Calculated properties

Zr in Fm-3m, Hf substituting for Zr, 1 in 27
functional: HSE
ΔE_sub: 0.11 eV

Nb2TiSe6, As substituting for Se (next to 1 Nb and 2 Ti) in a sheet, 1 in 18
functional: r²SCAN-L
remark: doubtful: it includes the strain energy of another functional's geometry
ΔE_sub: 1.23 eV

Co3GaC in Pm-3m, Ge substituting for Ga, 1 in 7
functional: r²SCAN
ΔE_sub: 0.70 eV

SrAuAg intermetallic in Pnma, No. 62, Ba_{Sr}, 1 out of 8
functional: HSE
remark: doubtful: it includes the strain energy of another functional's geometry
ΔE_sub: 0.06 eV